r2SCAN+rVV10 predicts that non-polar orthorhombic (Pbcn) HfO2 with Mg on 3.12% of the cation sites and W on 3.12% of the cation sites (stress-free, one quasi-random Hf30MgWO64 cell) has a mean Bader charge of Mg of 1.77 e, a mean Bader charge of Hf of 2.74 e, a mean Bader charge of W of 3.18 e and a mean Bader charge of O of -1.36 e.